Calculated properties

formula & space group & case & method & remark & result \\
\hline
KBiSeTe & R3m & (11-20) surface, 4.4 Å film & HSE06 & - & EA 2.41 eV \\
Ni$_{3}$Ag$_{3}$Al$_{2}$ & Pmm2 & - & HSEsol & - & near-Fermi-level density of states (DOS, window half-width ≈ 0.4 eV) 0.352 states/eV per atom \\
LaSc$_{2}$NO$_{2}$ & P$\bar{3}$m1 & - & PBEsol & without LO-TO splitting & highest-frequency Γ mode without LO–TO splitting 548 cm-1 \\
Sc$_{3}$CoAg$_{2}$ & Cmmm & - & TM & - & computed band-gap energy 0.00 eV \\
NiPS & P2$_{1}$/c & - & r2SCAN & - & unit-cell parameter a 5.698 angstrom; b 5.512 angstrom; c-axis lattice parameter 5.694 angstrom; density 4.654 g/cm^3; average nearest-neighbor distance 2.184 angstrom; β (conventional cell) 103.8 degrees \\
TiWCN & P3 & neutral Ti monovacancy (site 3 of 3), 36-atom cell, μ$_{i}$ = μ$_{i}$(pure element) & r2SCAN & - & E$_{f}$ 7.03 eV \\
ScMo$_{5}$ & C2/m & (100) face, d$_{slab}$ = 4.8 Å & PBEsol & - & near-Fermi-level density of states (DOS, window half-width ≈ 0.2 eV) 1.069 states/eV per atom \\
TaRhP & Pnma & (001) face, d$_{slab}$ = 3.6 Å & vdW-DF2 & - & WF 4.31 eV \\
BaMgAu2Zn & I-4m2 & (100) surface, 6.5 Å film & PBEsol & - & E$_{surf}$ 0.80 J/m² \\
InSbS & Cm & two-dimensional crystal, layer count 1 & HSE12 & - & effective mass of electrons 0.63 mₑ \\
CoPtCu$_{4}$ & P$\bar{3}$m1 & (11$\bar{2}$0) face, d$_{slab}$ = 7.8 Å & EAM (force field) & - & E$_{surf}$ 2.07 J/m² \\
TmZnSn$_{2}$ & P4/nmm & (100) face, d$_{slab}$ = 4.4 Å & PBEsol & - & computed band-gap energy 0.00 eV \\
Ba$_{3}$Au$_{3}$Ag$_{2}$ & Cmcm & (010) face, d$_{slab}$ = 11.6 Å & PBEsol & - & near-Fermi-level density of states (DOS, window half-width ≈ 0.2 eV) 0.483 states/eV per atom \\
TiRhCuSn & F$\bar{4}$3m & (110) face, d$_{slab}$ = 6.6 Å & r2SCAN+SOC & - & WF 4.50 eV \\
CaCd$_{2}$TeO$_{6}$ & R3 & - & r2SCAN & - & E$_{f}$ -1.77 eV/atom \\
In$_{4}$NPAs$_{2}$ & P$\bar{4}$2m & neutral As monovacancy, supercell of 32 atoms & HSE06 & - & near-Fermi-level density of states (DOS, window half-width ≈ 0.4 eV) 0.142 states/eV per atom \\
ordered Ba$_{0.5}$Ca$_{0.5}$FeO$_{3}$ & P4/mmm & Sr incorporated on the Ca sublattice, substituted fraction x = 1/4 & HSE06 & - & near-Fermi-level density of states (DOS, window half-width ≈ 0.4 eV) 0.093 states/eV per atom; spin polarization near the Fermi level 97.63 %; M$_{tot}$ per cell 32 μ_B; maximum spin magnetic moment on a single atom 3.614 μ_B \\
Al5NAs3Sb & P1 & Si substituting for Sb, 1 in 4 & r2SCAN & doubtful & M$_{tot}$ per cell 0.444 μ_B; maximum spin magnetic moment on a single atom 0.052 μ_B \\
Ti$_{2}$RuAl$_{3}$ & P6$_{3}$/mmc & (10$\bar{1}$0) face, d$_{slab}$ = 4.4 Å & PBEsol & - & E$_{surf}$ 1.72 J/m² \\
TaN & I41md & (110) surface, 9.2 Å film & PBEsol & - & EA 2.84 eV \\
ordered Zr$_{0.4}$Ti$_{0.6}$N & Immm & neutral antisite Ti on the Zr sublattice, 50-atom cell, μ$_{i}$ = μ$_{i}$(pure element) & PBEsol & - & E$_{f}$ -0.10 eV \\
HfPtTe4 & P-3m1 & neutral Hf-on-Te antisite (next to 3 Hf), 24-atom cell & rev-vdW-DF2 & - & near-Fermi-level density of states (DOS, window half-width ≈ 0.4 eV) 0.471 states/eV per atom \\
Fe$_{2}$Co$_{3}$ & P$\bar{6}$m2 & - & PBEsol+DMFT & - & maximum PM-phase persistent d-shell moment 0.624 μ_B; maximum instantaneous local moment of a d shell 1.901 μ_B \\
MnRh3Pt & P21/m & (010) surface, 5.7 Å film & PET-OMat-S (machine-learned potential) & not the ground state & E$_{surf}$ 2.32 J/m² \\
IrRhZnSi & F$\bar{4}$3m & (110) face, d$_{slab}$ = 10.4 Å & BEEF-vdW & - & WF 5.20 eV \\
TlHfS$_{2}$F & P2$_{1}$/m & (100) face, d$_{slab}$ = 15.0 Å & r2SCAN & - & ionization energy 6.30 eV \\
YNiCuSi$_{2}$ & I$\bar{4}$m2 & (100) face, d$_{slab}$ = 5.9 Å & PBEsol & - & E$_{surf}$ 1.97 J/m² \\
ThSe$_{2}$Cl$_{2}$ & C2/m & - & rVV10 & - & VRH shear modulus G 10.44 GPa; E$_{Hill}$ 27.24 GPa; ν$_{H}$ 0.304 \\
RbInMo$_{2}$O$_{8}$ & P$\bar{3}$m1 & F incorporated on the O sublattice (1-fold site), substituted fraction x = 1/24 & HSE06 & doubtful: differences from other cells or methods may come from unequal k-meshes, smearings or other settings & maximum spin magnetic moment on a single atom 0.458 μ_B \\
MoNiAu$_{2}$ & P4mm & (110) face, d$_{slab}$ = 7.8 Å & r2SCAN+rVV10 & - & near-Fermi-level density of states (DOS, window half-width ≈ 0.2 eV) 0.654 states/eV per atom \\
Ca3SiO4Br2 & P-1 & (110) surface, 8.8 Å film & PBEsol+D3 & - & EA 1.99 eV \\
CoCuSn$_{2}$ & P$\bar{3}$m1 & (10$\bar{1}$0) face, d$_{slab}$ = 6.9 Å & PBEsol & - & near-Fermi-level density of states (DOS, window half-width ≈ 0.2 eV) 0.651 states/eV per atom \\